DFT results

[r2SCAN] Ti₅NiIr₄ in P4/mmm: elastic tensor component C11 = 369 GPa, elastic tensor component C12 = 142 GPa, elastic tensor component C13 = 179 GPa, elastic tensor component C33 = 320 GPa, elastic tensor component C44 = 73.0 GPa, elastic tensor component C66 = 68.8 GPa